Computed values

As measured, CdTe (zincblende, F-43m) has a density of 5.87 g/cm³ and a cohesive energy of 2.08 eV per atom. r2SCAN+rVV10 gives NaCl-type CdTe a density of 7.20 g/cm³, an energy above competing phases of 125 meV/atom, a cohesive energy of 2.29 eV/atom and a states at Fermi level of 0.43 per eV per atom.
r²SCAN predicts that Ga3Ge2 (R-3m) has a density of 5.50 g/cm³, an energy above competing phases of 48 meV/atom, a cohesive energy of 3.21 eV/atom and a states at Fermi level of 0.15 per eV per atom.
r2SCAN+rVV10 predicts that Nb2Ni3P4 (P21/m) has a density of 6.54 g/cm³, an energy above competing phases of 35 meV/atom, a cohesive energy of 5.49 eV/atom and a states at Fermi level of 0.53 per eV per atom.
r²SCAN gives W3Zr2B3 (P-3m1) a density of 11.54 g/cm³, an energy above competing phases of 285 meV/atom, a cohesive energy of 7.07 eV/atom and a states at Fermi level of 0.30 per eV per atom.
As measured, PbS (Fm-3m) has a density of 7.6 g/cm³ (cubic, 298 K) and a cohesive energy of 574.2 kJ/mol (standard enthalpy of atomisation at 298 K). r2SCAN+rVV10 predicts that rock-salt PbS has a density of 7.58 g/cm³ and a cohesive energy of 3.76 eV/atom.
r²SCAN gives CuGe2O5 (C2/m) a density of 6.19 g/cm³, an energy above competing phases of 24 meV/atom and a cohesive energy of 4.76 eV/atom.
r2SCAN+rVV10 gives Rh3MnSb4 (Pm) a density of 9.13 g/cm³, an energy above competing phases of 80 meV/atom, a cohesive energy of 4.45 eV/atom and a states at Fermi level of 0.46 per eV per atom.
r2SCAN+U predicts that NiSr3O4 (Pmmm) has a density of 5.35 g/cm³ and an energy above competing phases of 63 meV/atom.
r²SCAN predicts that Ga2Si2O7 (C2/m) has a density of 4.47 g/cm³, an energy above competing phases of 60 meV/atom and a cohesive energy of 5.71 eV/atom.
r2SCAN+rVV10 predicts that NiZnLa2S6 (P2_1/c) has a density of 4.87 g/cm³ and a cohesive energy of 4.87 eV/atom.
r2SCAN+rVV10 predicts that CoRhSbAs3 (P21/c) (no spin) has a density of 8.10 g/cm³ and a cohesive energy of 4.20 eV/atom.
r2SCAN+U predicts that ThScMnO5 (P-1) has a density of 6.96 g/cm³.